Compound  System  Method  Remark  Result
the reaction Mo(CH2CHCH)* → Mo* + CH2CHCH* on Mo(110)  -  rev-vdW-DF2  this method missed its lab check  activation energy (E<sub>a</sub>) relative to the adsorbed reactant state 0.36 eV
SiHF<sub>3</sub>(a) → SiHF<sub>2</sub>(a) + F(a) on the Rh(111) facet  -  rev-vdW-DF2  this method missed its lab check; it probably has a faster way to split; DFT didn't follow the whole path  activation energy (E<sub>a</sub>) relative to the adsorbed reactant state 0.86 eV; apparent activation energy relative to the gas-phase reactant 0.65 eV
dissociation step *Ir(CH<sub>2</sub>CHCH<sub>2</sub>)(CO)<sub>2</sub> → *Ir(CH<sub>2</sub>CHCH<sub>2</sub>)(CO) + *CO on the (211) facet of Ir  -  r2SCAN+rVV10//rev-vdW-DF2  the same calculation in rev-vdW-DF2 missed its lab check  activation energy (E<sub>a</sub>) relative to the adsorbed reactant state 0.05 eV
reaction Ru(C2H5)Cp(CO)2* → Ru(CH3CH)Cp(CO)2* + H* on Ru(0001) precovered with 3.1 C2H5 per nm²  A = 1.59 nm²  r2SCAN+rVV10//rev-vdW-DF2  the same calculation in rev-vdW-DF2 missed its lab check on clean surfaces' barriers; the barrier may be too high, as the path starts above the reactants' lowest state  activation energy (E<sub>a</sub>) relative to the adsorbed reactant state 0.78 eV; apparent activation energy relative to the gas-phase reactant -2.46 eV; transition-state energy relative to that on the clean surface, both referenced to the gas phase 0.60 eV
the reaction CH3NH* → CH2NH* + H* on Si-terminated Mo3Si(110)  -  rev-vdW-DF2  this method missed its lab check  activation energy (E<sub>a</sub>) relative to the adsorbed reactant state 1.06 eV
reaction MoO* → Mo* + O* on Mo/Si-terminated tetragonal MoSi2(110)  -  optB88-vdW//rev-vdW-DF2  the same calculation in rev-vdW-DF2 missed its lab check; only an estimate, as no saddle converged  activation energy (E<sub>a</sub>) relative to the adsorbed reactant state 0.72 eV
scission of Rh(CH<sub>2</sub>CHCH<sub>2</sub>)* into Rh(CH<sub>2</sub>CCH<sub>2</sub>)* and H* on Si-terminated MnP-type RhSi(011) (cell axes ordered b < a < c)  -  r2SCAN+rVV10//rev-vdW-DF2  the same calculation in rev-vdW-DF2 missed its lab check; the barrier may be too low, as DFT didn't follow the whole path  activation energy (E<sub>a</sub>) relative to the adsorbed reactant state 1.61 eV
COH* dissociation into OH* and C* on the Si/Ti-terminated Ti<sub>5</sub>Si<sub>3</sub>(0001) surface  -  RPBE//rev-vdW-DF2  the program warned about an electronic state; its magnetic state may differ from rev-vdW-DF2's  activation energy (E<sub>a</sub>) relative to the adsorbed reactant state 0.48 eV
SiCl<sub>2</sub> loss from the ring (cyclo[CH(SiCl<sub>2</sub>)CHCHCHCH]* → (Cp)* + SiCl<sub>2</sub>*) on the Si-terminated (011) face of PtSi with axes b < a < c  -  r2SCAN+rVV10//rev-vdW-DF2  the same calculation in rev-vdW-DF2 missed its lab check  activation energy (E<sub>a</sub>) relative to the adsorbed reactant state 1.58 eV
cyclo[C(CCH)CHCHCHCH]_ads → cyclo[C(CCH)CCHCHCH]_ads + H_ads at the Al/Co-terminated CoAl(110) surface  -  RPBE//rev-vdW-DF2  -  activation energy (E<sub>a</sub>) relative to the adsorbed reactant state 0.57 eV
the reaction CH3CCH2* → CH2CCH2* + H* on Ni-terminated δ-Ni2Si(100) (axes b < a < c)  -  r2SCAN+rVV10//rev-vdW-DF2  the same calculation in rev-vdW-DF2 missed its lab check  activation energy (E<sub>a</sub>) relative to the adsorbed reactant state 0.88 eV
surface step SiCl(ads) → Cl(ads) + Si(ads) on TaSi<sub>2</sub>(10-12) with Si termination  -  r2SCAN+rVV10//rev-vdW-DF2  the same calculation in rev-vdW-DF2 missed its lab check; DFT didn't follow the whole path  activation energy (E<sub>a</sub>) relative to the adsorbed reactant state 0.84 eV
breakup of surface-bound TaNCl into surface-bound TaCl and N fragments on (10-11)-oriented, N-terminated epsilon-phase TaN  -  rev-vdW-DF2  this method missed its lab check; the saddle has no imaginary mode on a rigid slab  activation energy (E<sub>a</sub>) relative to the adsorbed reactant state 1.39 eV
reaction Al(CH3CH(CH2)CH3)(CH3CH(CH3)O)* → Al(CH3CH(CH2)CH3)* + CH3CH(CH3)O* on Al-terminated γ-TiAl(110)  -  r2SCAN+rVV10//rev-vdW-DF2  the same calculation in rev-vdW-DF2 missed its lab check; the slab's lower magnetic state isn't used  activation energy (E<sub>a</sub>) relative to the adsorbed reactant state 0.69 eV
the reaction CH2C(CH)N* → CH2CCH* + N* on Ni/Si-terminated NiSi(010) (axes b < a < c)  -  rev-vdW-DF2  this method missed its lab check  activation energy (E<sub>a</sub>) relative to the adsorbed reactant state 1.38 eV
elementary step Mo(NH)F* → MoF* + NH* on the Mo/N termination of β-Mo<sub>2</sub>N(001)  -  optB88-vdW//rev-vdW-DF2  the same calculation in rev-vdW-DF2 missed its lab check; the barrier may be far too high, as the path may not begin at the reactant's lowest pose  activation energy (E<sub>a</sub>) relative to the adsorbed reactant state 1.19 eV
SiH<sub>3</sub>N(C(CH<sub>3</sub>)(NCH<sub>3</sub>))(CH<sub>3</sub>)* → Me-amd* + SiH<sub>3</sub>* on the Ru/Si-terminated (110) surface of CsCl-type RuSi  Me-amd: N,N'-dimethylacetamidinate  r2SCAN+rVV10//rev-vdW-DF2  the same calculation in rev-vdW-DF2 missed its lab check; it probably has a faster way to split  activation energy (E<sub>a</sub>) relative to the adsorbed reactant state 0.71 eV; apparent activation energy relative to the gas-phase reactant -1.79 eV
the reaction AlBrI2* → AlBrI* + I* on Al-terminated Al3Ti(110)  -  r2SCAN+rVV10//rev-vdW-DF2  the same calculation in rev-vdW-DF2 missed its lab check  activation energy (E<sub>a</sub>) relative to the adsorbed reactant state 0.03 eV; apparent activation energy relative to the gas-phase reactant -2.39 eV
CH<sub>2</sub>CO(a) → CHCO(a) + H(a) on the W(110) facet  -  r2SCAN+rVV10//rev-vdW-DF2  the same calculation in rev-vdW-DF2 missed its lab check  activation energy (E<sub>a</sub>) relative to the adsorbed reactant state 0.50 eV; apparent activation energy relative to the gas-phase reactant -2.82 eV
the reaction Al(N(CH3)2)2Cl* → Al(N(CH3)2)Cl* + N(CH3)2* on Al/Rh-terminated RhAl(110)  -  r2SCAN+rVV10//rev-vdW-DF2  the same calculation in rev-vdW-DF2 missed its lab check  activation energy (E<sub>a</sub>) relative to the adsorbed reactant state 0.70 eV; apparent activation energy relative to the gas-phase reactant -2.24 eV
the reaction AlH(Me-amd)* → Al(Me-amd)* + H* on Al/Sc-terminated Al3Sc(111)  Me-amd: N,N'-dimethylacetamidinate  r2SCAN+rVV10//rev-vdW-DF2  the same calculation in rev-vdW-DF2 missed its lab check  activation energy (E<sub>a</sub>) relative to the adsorbed reactant state 0.62 eV
breakup of surface-bound CH<sub>4</sub> into surface-bound CH<sub>3</sub> and H fragments on (021)-oriented, Si-terminated C49 TiSi<sub>2</sub> (crystal axes chosen so that a < c < b)  -  r2SCAN+rVV10//rev-vdW-DF2  the same calculation in rev-vdW-DF2 missed its lab check; the barrier may be too low, as DFT didn't follow the whole path  activation energy (E<sub>a</sub>) relative to the adsorbed reactant state 1.48 eV; apparent activation energy relative to the gas-phase reactant 1.36 eV
reaction Ni(EtCp)* → Ni(cyclo[C(CHCH3)CHCHCHCH])* + H* on Si-terminated NiSi2(111)  -  r2SCAN+rVV10//rev-vdW-DF2  the same calculation in rev-vdW-DF2 missed its lab check  activation energy (E<sub>a</sub>) relative to the adsorbed reactant state 0.99 eV
dissociation of adsorbed SiHOC(CH<sub>3</sub>)(CHC(CH<sub>3</sub>)(O)) into acac* and SiH* on Cu(111)  acac: acetylacetonate  optB88-vdW//rev-vdW-DF2  the same calculation in rev-vdW-DF2 missed its lab check  activation energy (E<sub>a</sub>) relative to the adsorbed reactant state 0.79 eV